{"formula": "Sr2YMn2AlO7", "sg": "Ima2", "xc": "r²SCAN", "average on-site plus induced spin moment μs per Mn [Bohr magnetons]": 4.86}
{"formula": "SrIrO4", "sg": "Cmc2_1", "xc": "r²SCAN", "average on-site plus induced spin moment μs per Ir [Bohr magnetons]": 2.59}
{"formula": "C20H12MnN2O4", "sg": "C2/c", "xc": "r2SCAN+rVV10", "average on-site plus induced spin moment μs per Mn [Bohr magnetons]": 5}
{"formula": "Bi3RuO7", "sg": "C222_1", "xc": "r²SCAN", "average on-site plus induced spin moment μs per Ru [Bohr magnetons]": 2.51}
{"formula": "Ca3CoMnO6", "sg": "C2/c", "xc": "r2SCAN+U", "average on-site plus induced spin moment μs per Co [Bohr magnetons]": 3, "average on-site plus induced spin moment μs per Mn [Bohr magnetons]": 3}
{"formula": "CoAl2Se4", "sg": "R-3m", "xc": "r²SCAN", "average on-site plus induced spin moment μs per Co [Bohr magnetons]": 2.9}
{"formula": "Sr2MoO4", "sg": "Immm", "xc": "r²SCAN", "average on-site plus induced spin moment μs per Mo [Bohr magnetons]": 1.67}
{"formula": "SrMoF5", "sg": "C2/c", "xc": "r2SCAN+U", "average on-site plus induced spin moment μs per Mo [Bohr magnetons]": 3}
{"formula": "CsCrSnCl6", "sg": "P312", "xc": "r2SCAN+U+rVV10", "average on-site plus induced spin moment μs per Cr [Bohr magnetons]": 3}
{"formula": "C16H8O10V2", "sg": "I4122", "xc": "r2SCAN+rVV10", "average on-site plus induced spin moment μs per V [Bohr magnetons]": 2}
{"formula": "HfSnMoO6", "sg": "P42nm", "xc": "r²SCAN", "average on-site plus induced spin moment μs per Mo [Bohr magnetons]": 2}
{"formula": "BaSr2CoO5", "sg": "I4/mcm", "xc": "r2SCAN+U", "average on-site plus induced spin moment μs per Co [Bohr magnetons]": 5}
{"formula": "C14H10CoN6O4", "sg": "Cc", "xc": "r2SCAN+rVV10", "average on-site plus induced spin moment μs per Co [Bohr magnetons]": 3}
{"formula": "CaLaMg2Co", "sg": "P4/mmm", "xc": "r²SCAN", "remark": "With all its spins parallel, the crystal lies 18 meV per spin above this order in r2SCAN, which is far less than in the model. So its spins don't follow the model, and none of these values can be relied on", "average on-site plus induced spin moment μs per Co [Bohr magnetons]": 0.47}
{"formula": "CrSnO2", "sg": "R-3m", "xc": "r²SCAN", "average on-site plus induced spin moment μs per Cr [Bohr magnetons]": 2.97}
{"formula": "K2CoSnO4", "sg": "I-4", "xc": "r2SCAN+U", "average on-site plus induced spin moment μs per Co [Bohr magnetons]": 3}